{"formula": "reactant complex (RC) for the ligand-exchange reaction NiCl₂ + GeH₄ → NiHCl + GeH₃Cl in the gas phase", "case": "2S+1 = 3", "xc": "PW6B95-D3(BJ)//ωB97X-D3(BJ)", "remark": "not checked against measurements", "enthalpy at 298 K with respect to the infinitely separated reactants [kJ mol⁻¹]": -26.3}
{"formula": "the reactant complex of the gas-phase abstraction Rh(MeCp)(chd) + Br → Rh(cyclo[CH2CHCHCHCHCH])(MeCp) + HBr", "case": "doublet; chd: 1,3-cyclohexadiene", "xc": "PW6B95-D3(BJ)//ωB97X-D3(BJ)", "remark": "not checked against measurements", "enthalpy at 298 K with respect to the infinitely separated reactants [kJ mol⁻¹]": -132.8}
{"formula": "the product complex of the gas-phase ligand exchange PtF6 + SiCl4 → PtClF5 + SiCl3F", "case": "triplet", "xc": "r2SCAN-D4//ωB97X-D3(BJ)", "remark": "not checked against measurements; strong spin-orbit coupling is left out", "enthalpy at 298 K with respect to the infinitely separated reactants [kJ mol⁻¹]": -127.4}
{"formula": "the reactant complex of the gas-phase insertion SiHCl3 + GeH2 → GeH2ClSiHCl2", "case": "singlet", "xc": "r2SCAN-D4//ωB97X-D3(BJ)", "remark": "not checked against measurements", "enthalpy at 298 K with respect to the infinitely separated reactants [kJ mol⁻¹]": -33.9}
{"formula": "pre-reactive complex for the protonolysis reaction Ti(OH)₃I + H₂O → Ti(OH)₄ + HI in the gas phase", "case": "spin-zero state", "xc": "r2SCAN-D4//ωB97X-D3(BJ)", "remark": "not checked against measurements", "enthalpy at 298 K with respect to the infinitely separated reactants [kJ mol⁻¹]": -40.6}
{"formula": "pre-reactive complex for the protonolysis reaction Hf(CH₃O)₂Cl₂ + CH₃OH → Hf(CH₃O)₃Cl + HCl in the gas phase", "case": "spin-zero state", "xc": "ωB97M-V//ωB97X-D3(BJ)", "remark": "not checked against measurements", "enthalpy at 298 K with respect to the infinitely separated reactants [kJ mol⁻¹]": -71.7}
{"formula": "the reactant complex of the gas-phase ligand exchange SiH2(CH3)2 + AlH3 → SiH3CH3 + AlH2(CH3)", "case": "singlet", "xc": "PBE0-D3(BJ)//ωB97X-D3(BJ)", "remark": "not checked against measurements", "enthalpy at 298 K with respect to the infinitely separated reactants [kJ mol⁻¹]": -41.2}
{"formula": "reactant-complex minimum on the gas-phase potential energy surface for the oxidative addition Mo(CH₂CHCHCH₂)₂ + CH₃CH₂I → Mo(CH₂CHCHCH₂)₂(C₂H₅)I", "case": "2S+1 = 3", "xc": "PBE0-D3(BJ)//ωB97X-D3(BJ)", "remark": "not checked against measurements", "enthalpy at 298 K with respect to the infinitely separated reactants [kJ mol⁻¹]": -57.5}